DFT results

When TaMnNiAl in #216 is calculated with DFT-PBEsol, the density of states at the Fermi level is 0.788 states/eV per atom and the mean Fermi velocity is 2.967 10⁵ m/s.
We ran DFT-PBE on TlInNP in #160 (P = 6 GPa) and found that its density of states at the Fermi level is 0.185 states/eV per atom.
We ran PW91 on CePd2Si2 in #139 and found that its density of states at the Fermi level is 1.057 states/eV per atom.
When KLaRuO4 in #107 (+4.5% (001) biaxial strain, out-of-plane dimension fixed) is calculated with DFT-PBEsol, the density of states at the Fermi level is 0.827 states/eV per atom, the energy relative to the unstrained cell is 53.00 meV/atom and the mean in-plane stress, positive in tension is 12.55 GPa.
We ran DFT (LDA) on TiTa in #65 ((010) biaxial strain, ε = +1%) and found that its density of states at the Fermi level is 1.863 states/eV per atom and its mean Fermi velocity is 3.417 10⁵ m/s.
We ran DFT-PBEsol on CaCdO2 in #123 and found that its density of states at the Fermi level is 0.102 states/eV per atom.
When Fe2Cu2InAl in #187 is calculated with revPBE, the density of states at the Fermi level is 0.973 states/eV per atom, the spin polarisation near the Fermi level is -64.39 % and the largest spin moment on one atom is 2.441 μB.
When Ga2SbBi in R3m (on the lattice of Al2SbBi) is calculated with DFT-PBEsol, the density of states at the Fermi level is 0.041 states/eV per atom.
We ran WC on Pt5NiGe2Si2 in #8 ((001) biaxial strain, ε = -3%) and found that its density of states at the Fermi level is 0.314 states/eV per atom.
We ran optB88-vdW on CuBiH4 in #65 (P = 4 GPa) and found that its density of states at the Fermi level is 0.196 states/eV per atom.
We ran DFT-PBEsol on In4Sb3I3 in #10 ((001) biaxial strain, ε = -2.25%) and found that its density of states at the Fermi level is 0.314 states/eV per atom, its energy relative to the unstrained cell is 4.852 meV/atom and its mean in-plane stress, positive in tension is -1.101 GPa.
When Pd3Cd4 in #12 is calculated with DFT-PBE, the density of states at the Fermi level is 0.358 states/eV per atom.
We ran DFT (LDA) on ordered Nb0.5Ta0.5C in #166 and found that its density of states at the Fermi level is 0.344 states/eV per atom and its mean Fermi velocity is 8.112 10⁵ m/s.
When ThCr2Si2-type BaPd2As2 is calculated with DFT-PBE, the density of states at the Fermi level is 0.431 states/eV per atom.
We ran DFT-PBE on CuNdO2 in I41/amd (remark: doubtful) and found that its density of states at the Fermi level is 0.364 states/eV per atom.
We ran PBE+D3(BJ) on SnSSe in P63mc (on the lattice of WSSe) and found that its density of states at the Fermi level is 0.537 states/eV per atom.
We ran DFT-PBEsol on tetragonal BaNi2As2 in #139 ((001) biaxial strain, ε = +2.25%) and found that its density of states at the Fermi level is 0.720 states/eV per atom, its energy relative to the unstrained cell is 5.384 meV/atom and its mean in-plane stress, positive in tension is 2.131 GPa.
We ran DFT-PBEsol on cubic perovskite SrNbO3 in Pm-3m (-1.2% biaxial strain in the (001) plane) (remark: doubtful: the k-mesh, or the interpolation on it, may be too coarse) and found that its density of states at the Fermi level is 0.236 states/eV per atom.
We ran rev-vdW-DF2 on NbMoSe2S2 in #187 and found that its density of states at the Fermi level is 0.513 states/eV per atom.
When SnZnTe2 in #59 (P = 4 GPa) is calculated with DFT-PBEsol, the density of states at the Fermi level is 0.344 states/eV per atom.
When zinc-blende TaC is calculated with DFT-PBE, the density of states at the Fermi level is 0.352 states/eV per atom and the mean Fermi velocity is 7.064 10⁵ m/s.
We ran BLYP on FeIr3Sn4 in #146 (remark: not the ground state) and found that its density of states at the Fermi level is 0.588 states/eV per atom, its spin polarisation near the Fermi level is -68.11 % and its largest spin moment on one atom is 1.597 μB.
We ran DFT-PBE on CuAsH4 in #65 (constrained to the CuSbH4 lattice) and found that its density of states at the Fermi level is 0.160 states/eV per atom.
When LiGa2 in #191 is calculated with WC, the density of states at the Fermi level is 0.338 states/eV per atom.
We ran DFT (LDA) on BaSrV2O6 in #123 and found that its density of states at the Fermi level is 0.342 states/eV per atom.
When B2 NiMn in #221 is calculated with revPBE, the density of states at the Fermi level is 0.787 states/eV per atom, the mean Fermi velocity is 3.457 10⁵ m/s, the spin polarisation near the Fermi level is -70.34 % and the largest spin moment on one atom is 3.396 μB.
When Zr3C in #167 (constrained to the Zr3O lattice) is calculated with DFT-r2SCAN, the density of states at the Fermi level is 0.808 states/eV per atom.
We ran GFN1-xTB (tight binding) on TiS2 in #225 (P = 4 GPa) and found that its density of states at the Fermi level is 2.029 states/eV per atom and its mean Fermi velocity is 0.841 10⁵ m/s.
We ran DFT-PBEsol on HfTa2 in #227 (remark: doubtful) and found that its density of states at the Fermi level is 2.171 states/eV per atom.
When SnGe in F-43m (at 1.5 GPa) is calculated with DFT-PBEsol, the density of states at the Fermi level is 0.028 states/eV per atom.
We ran DFT-PBE on TiNb in #65 and found that its density of states at the Fermi level is 1.754 states/eV per atom and its mean Fermi velocity is 3.468 10⁵ m/s.
When TaWCN in Cm (+3% uniaxial strain along [010]) is calculated with DFT-PBEsol, the density of states at the Fermi level is 0.101 states/eV per atom, the energy relative to the unstrained cell is 16.40 meV/atom and the uniaxial stress, positive in tension is 16.20 GPa.